First-principles data

| formula | symmetry | measured | method | ΔEf [eV per atom] |
|---|---|---|---|---|
| monoclinic cupric fluoride | - | formation enthalpy -542.7 kJ/mol (298 K) | r²SCAN+D4 | -1.83 |
| MgPH2Br | Pmm2 | - | r2SCAN meta-GGA | -0.65 |
| Tl4SnTe3 | R-3m | - | r²SCAN+rVV10 | -0.29 |
| thallium indium sulfide | I4/mcm | - | HSEsol | -0.60 |
| Ti2Ni2InSb | R3m | - | r2SCAN meta-GGA | -0.54 |
| CsBeCl3 | R-3c | - | r²SCAN+rVV10 | -1.93 |
| LiLa | P-6m2 | - | DFT (PBE) | 0.15 |
| KPtTl | P4/nmm | - | r2SCAN meta-GGA | -0.23 |
| Li4InF7 | F-43m | - | r2SCAN meta-GGA | -3.04 |
| dilithium carbonate | Cmc21 | Li2CO3 (C2/c): formation enthalpy -1215.9 kJ/mol (298 K) | HSE06 hybrid DFT | -1.95 |
| CaUN2 | R-3m | - | r2SCAN meta-GGA | -1.52 |
| rubidium hexafluoroplumbate(IV) | P-3m1 | - | r2SCAN meta-GGA | -2.64 |
| indium orthoniobate | P2/c | - | r2SCAN meta-GGA | -2.51 |
| ordered InSb0.5As0.5 | I-42d | - | HSE06+D3 | -0.20 |
| LiFeP2O7 | C2 | - | PBE+U | -2.39 |
| Li5CuO2(O2)2 | C2/m | - | DFT (PBE) | -1.28 |